Formula; Method; Shortest C-Ir distance (adsorbate C, surface Ir) [Å]; Carbon–hydrogen bond length in the adsorbate [Å]; r_max(C–C), adsorbate-internal bonds [Å]
CH2CHCCH2 on the (111) surface of iridium; rev-vdW-DF2; 2.04; 1.10; 1.49